Simulation summary

Q: What does transition-state theory on r²SCAN+rVV10 give for the reaction Al(iBu)3 → C12H26Al* + H* (by C-H scission; Al(iBu)3 = triisobutylaluminium) at a full inhibitor layer of (dimethylamino)trimethylsilane (bound by SiMe3(NMe2) → SiC5H14N* + ½ H2; 2.0 per nm²) on bare W(110) surface (at a gas pressure of 10 Pa, in a 1.48 nm² simulation cell) (remark: not checked against measurements; assumes that the H is carried off; the inhibitors move aside, over an unknown barrier; with estimated vibrations)?
A: The log10 of the site-normalized net reaction rate in s⁻¹ at 150 °C, with competing channels neglected is -11.2, the log10 of the site-normalized net reaction rate in s⁻¹ at 250 °C, with competing channels neglected is -9.8 and the log10 of the site-normalized net reaction rate in s⁻¹ at 350 °C, with competing channels neglected is -8.8.

Task: estimate the transition-state theory on optB88-vdW//r²SCAN+rVV10 result for the reaction TiI4 → TiI3* + I* on bare Cu(111) surface (at a gas pressure of 10 Pa, in a 0.88 nm² simulation cell) (remark: r2SCAN+rVV10 missed its lab check on sticking probabilities; the product can fall back, so it assumes a further step that takes 1 s).
Answer: log10 of the site-normalized net reaction rate in s⁻¹ at 150 °C, with competing channels neglected 1.2, log10 of the site-normalized net reaction rate in s⁻¹ at 250 °C, with competing channels neglected 1.0, log10 of the site-normalized net reaction rate in s⁻¹ at 350 °C, with competing channels neglected 0.9 and log10 of the site-normalized net reaction rate in s⁻¹ at 450 °C, with competing channels neglected 0.8

Task: estimate the rev-vdW-DF2//r²SCAN+rVV10 result for the reaction Mo(CO)6 → Mo(CO)5* + CO* at a full inhibitor layer of butanoic acid (bound by nPrCOOH → C4H7O2* + ½ H2; 5.6 per nm²) on clean TiN(100) (surface cell area 1.78 nm²) (remark: not checked against measurements; from a constrained structure, not a true saddle; its electronic state is in doubt).
Answer: energy of the transition state with respect to the separated reactants 4.82 eV, activation energy from the adsorbed state 5.19 eV and ΔETS = ETS(with inhibitor) − ETS(without inhibitor), best site on each surface 5.39 eV

Q: What does transition-state theory on optB88-vdW//r²SCAN+rVV10 give for the reaction O-H* + MoCl5 → O-MoCl4* + HCl at a full inhibitor layer of ethanol (bound by EtOH + OH* → C2H5O* + H2O; 4.7 per nm²), less one molecule per cell, on amorphous Ta2O5 with 4.7 OH/nm² (at a gas pressure of 10 Pa, in a 1.27 nm² simulation cell) (remark: not checked against measurements; a surface atom is drawn up, over an unknown barrier; from a constrained structure, not a true saddle; one patch of a glass that a learned potential made; the inhibitors move aside, over an unknown barrier; the slab has a lower form; the top may be a constrained point on the way into the layer; with estimated vibrations)?
A: The log10 of the site-normalized net reaction rate in s⁻¹ at 250 °C, with competing channels neglected is 2.9, the log10 of the site-normalized net reaction rate in s⁻¹ at 400 °C, with competing channels neglected is 2.4 and the log10 of the site-normalized net reaction rate in s⁻¹ at 550 °C, with competing channels neglected is 2.1.

Task: estimate the transition-state theory on optB88-vdW//r²SCAN+rVV10 result for the reaction [C6H6N]H* + Hf(NMe2)4 → [C6H6N]Hf(NMe2)3* + HNMe2 (Hf(NMe2)4 = tetrakis(dimethylamido)hafnium) at a full inhibitor layer of aniline (bound by aniline → aniline*; 0.9 per nm²) on a-Al2O3 with 7.2 F/nm² (at a gas pressure of 10 Pa, in a 1.11 nm² simulation cell) (remark: not checked against measurements; an unconfirmed saddle; one patch of a glass that a learned potential made; the slab has a lower form; with estimated vibrations).
Answer: log10 of the site-normalized net reaction rate in s⁻¹ at 150 °C, with competing channels neglected 4.1, log10 of the site-normalized net reaction rate in s⁻¹ at 250 °C, with competing channels neglected 4.1 and log10 of the site-normalized net reaction rate in s⁻¹ at 350 °C, with competing channels neglected 3.9

Task: estimate the r²SCAN+rVV10 result for the reaction Ge-H* + SiCl4 → Ge-Cl* + SiHCl3 on Ge(100)-2×1:H, with a single H on every dimer atom (surface cell area 1.28 nm²) (remark: not checked against measurements).
Answer: reaction energy from the separated reactants to the adsorbed products -0.19 eV, reaction energy from the separated reactants to the separated products 0.08 eV and energy required to desorb the gaseous product 0.27 eV

Q: What does transition-state theory on optB88-vdW//r²SCAN+rVV10 give for the reaction MoO2Cl2 → MoOCl2* + O* at a full inhibitor layer of butanethiol (bound by BuSH → C4H9S* + ½ H2; 6.5 per nm²) on bare NiAl(110) (0.92 nm² cell, gas at 10 Pa) (remark: not checked against measurements; from a constrained structure, not a true saddle; includes a rearrangement of the surface; the inhibitors move aside, over an unknown barrier; the product can fall back, so it assumes a further step that takes 1 s; the top may be a constrained point on the way into the layer; with estimated vibrations)?
A: The log10 of the site-normalized net reaction rate in s⁻¹ at 250 °C, with competing channels neglected is -13.2, the log10 of the site-normalized net reaction rate in s⁻¹ at 400 °C, with competing channels neglected is -11.8 and the log10 of the site-normalized net reaction rate in s⁻¹ at 550 °C, with competing channels neglected is -12.1.

Q: What does transition-state theory on ωB97M-V//r²SCAN+rVV10 give for the reaction O-H* + HfCl4 → O-HfCl3* + HCl at a full inhibitor layer of acetylacetone (enol) (bound by Hacac + OH* → C5H7O2* + H2O; 3.3 per nm²) on amorphous HfO2 with 6.7 OH/nm² (at a gas pressure of 10 Pa, in a 1.19 nm² simulation cell) (remark: not checked against measurements; from a constrained structure, not a true saddle; one patch of a glass that a learned potential made; the inhibitors move aside, over an unknown barrier; the top may be a constrained point on the way into the layer; with estimated vibrations)?
A: The log10 of the site-normalized net reaction rate in s⁻¹ at 150 °C, with competing channels neglected is 1.0, the log10 of the site-normalized net reaction rate in s⁻¹ at 250 °C, with competing channels neglected is 0.5 and the log10 of the site-normalized net reaction rate in s⁻¹ at 350 °C, with competing channels neglected is 0.3.

Q: What does transition-state theory on optB88-vdW//r²SCAN+rVV10 give for the reaction [C2H3O2]* + TiCl4 → Cl* + [C2H3O2]TiCl3* at a full inhibitor layer of acetic acid (bound by AcOH → C2H3O2* + ½ H2; 7.6 per nm²), less one molecule per cell, on bare Ru(0001) surface (at a gas pressure of 10 Pa, in a 1.57 nm² simulation cell) (remark: not checked against measurements; from a constrained structure, not a true saddle; with estimated vibrations)?
A: The Arrhenius activation energy referenced to the adsorbed state at 250 °C is 0.42 eV, the log10(k/s⁻¹) from the adsorbed state at 250 °C is 7.7, the common logarithm of the rate coefficient for the reverse process (per second) at 250 °C is 0.8 and the log10 of the site-normalized forward reaction rate in s⁻¹ at 250 °C, treating the reaction as irreversible is 1.7.

Q: What does optB88-vdW//r²SCAN+rVV10 give for the reaction MoCl5 → MoCl4* + Cl* at a full inhibitor layer of aniline (bound by aniline → aniline*; 1.3 per nm²), less one molecule per cell, on bare Ir(111) surface (surface cell area 1.59 nm²) (remark: not checked against measurements)?
A: The energy of the transition state with respect to the separated reactants is -3.28 eV, the activation energy from the adsorbed state is 0.33 eV, the ΔETS = ETS(with inhibitor) − ETS(without inhibitor), best site on each surface is -0.10 eV and the reaction energy from the separated reactants to the adsorbed products is -3.63 eV.

Task: estimate the transition-state theory on r²SCAN+rVV10 result for the reaction MoCl5 → MoCl4* + Cl* at a full inhibitor layer of bis(dimethylamino)dimethylsilane (bound by SiMe2(NMe2)2 → SiC4H12N* + C2H6N*; 1.3 per nm²), less one molecule per cell, on clean C54-TiSi2(001) surface (at a gas pressure of 10 Pa, in a 1.57 nm² simulation cell) (remark: not checked against measurements; its electronic state is in doubt; the product can fall back, so it assumes a further step that takes 1 s; the slab has a lower form; with estimated vibrations).
Answer: log10 of the site-normalized net reaction rate in s⁻¹ at 250 °C, with competing channels neglected 2.8, log10 of the site-normalized net reaction rate in s⁻¹ at 400 °C, with competing channels neglected 2.6 and log10 of the site-normalized net reaction rate in s⁻¹ at 550 °C, with competing channels neglected 2.5

Q: What does transition-state theory on ωB97M-V//r²SCAN+rVV10 give for Mo(CO)6 adsorbed on a full inhibitor layer of octylphosphonic acid (bound by OctPO3H2 + NH2* → PC8H18O3* + NH3; 4.3 per nm²), less one molecule per cell, on amorphous Si3N4 with 4.3 NH2 and 4.3 NH per nm² (1.16 nm² cell) (remark: not checked against measurements; one patch of a glass that a learned potential made; the reference layer relaxed to a lower form; the slab has a lower form; with estimated vibrations)?
A: The activation energy of non-dissociative desorption at 250 °C (Arrhenius) is 0.42 eV, the log10 k_des (k_des in s⁻¹) for desorption of the intact molecule at 150 °C is 11.3, the log10 k_des (k_des in s⁻¹) for desorption of the intact molecule at 250 °C is 12.3 and the log10 k_des (k_des in s⁻¹) for desorption of the intact molecule at 350 °C is 13.0.

Q: What does transition-state theory on r²SCAN+rVV10 give for the reaction Ru(tmm)(CO)3 → Ru(tmm)(CO)2* + CO (Ru(tmm)(CO)3 = tricarbonyl(trimethylenemethane)ruthenium) at a full inhibitor layer of (dimethylamino)trimethylsilane (bound by SiMe3(NMe2) + H* → SiC3H9* + C2H7N; 2.8 per nm²) on wurtzite CoO(0001) with 5.7 bridging OH per nm² (a model of cobalt's native oxide) (1.40 nm² cell, gas at 10 Pa) (remark: not checked against measurements; from a constrained structure, not a true saddle; the final products' energy is unknown; with estimated vibrations)?
A: The log10 of the site-normalized net reaction rate in s⁻¹ at 150 °C, with competing channels neglected is -41.1, the log10 of the site-normalized net reaction rate in s⁻¹ at 250 °C, with competing channels neglected is -33.4 and the log10 of the site-normalized net reaction rate in s⁻¹ at 350 °C, with competing channels neglected is -28.1.

Q: What does transition-state theory on r²SCAN+rVV10 give for the reaction Hf(NMe2)4 → C8H23HfN4* + H* (by C-H scission, on the surface's metal atoms; Hf(NMe2)4 = tetrakis(dimethylamido)hafnium) at a full inhibitor layer of (dimethylamino)trimethylsilane (bound by SiMe3(NMe2) → SiC5H14N* + ½ H2; 1.9 per nm²), less one molecule per cell, on uncovered cubic TaN(100) in a distorted form (at a gas pressure of 10 Pa, in a 1.54 nm² simulation cell) (remark: not checked against measurements; the ideal slab's distortion is peculiar to this cell; with estimated vibrations)?
A: The Arrhenius activation energy referenced to the adsorbed state at 250 °C is 1.21 eV, the log10 of the prefactor of the reaction from the adsorbed state in s⁻¹ at 250 °C is 13.1, the log10(k/s⁻¹) from the adsorbed state at 250 °C is 1.4 and the log10 of the reactive uptake coefficient at 250 °C is -7.9.

Q: What does rev-vdW-DF2//r²SCAN+rVV10 give for triisobutylaluminium adsorbed on a full inhibitor layer of (dimethylamino)trimethylsilane (bound by SiMe3(NMe2) → SiC5H14N* + ½ H2; 2.0 per nm²) on bare Mo(110) surface (surface cell area 1.54 nm²) (remark: not checked against measurements)?
A: The E_ads of the molecule (negative = bound) is -0.82 eV.

Q: What does transition-state theory on rev-vdW-DF2//r²SCAN+rVV10 give for the reaction C6H11* + H2 → C6H12 + H* at a full inhibitor layer of 3-hexyne (bound by hexyne + H* → C6H11*; 2.7 per nm²) on amorphous WO3 with 4.1 OH per nm² (a model of tungsten's native oxide) (1.46 nm² cell, gas at 10 Pa) (remark: r2SCAN+rVV10 missed its lab check on layers' densities and losses; an approximate top, which may be no true saddle; one patch of a glass that a learned potential made; the loss may only thin the layer; with estimated vibrations)?
A: The log10 of the site-normalized net reaction rate in s⁻¹ at 150 °C, with competing channels neglected is -28.2, the log10 of the site-normalized net reaction rate in s⁻¹ at 250 °C, with competing channels neglected is -22.1, the log10 of the site-normalized net reaction rate in s⁻¹ at 350 °C, with competing channels neglected is -18.0 and the log10 of the site-normalized net reaction rate in s⁻¹ at 450 °C, with competing channels neglected is -14.9.